Computed values

## wurtzite GaN in P63mc, Li on Ga's site, charge -1, spin 1/2, about C3v symmetry, nucleus: Ga with 4 N at 1.95 to 1.96 Å, 2.97 Å from the atom with the most spin
DFT-HSE06 results
remark: the isotropic part lacks core polarization
isotropic ⁶⁹Ga hyperfine coupling a: -4.79 MHz
axial ⁶⁹Ga hyperfine coupling b (A∥ = a + 2b): 0.33 MHz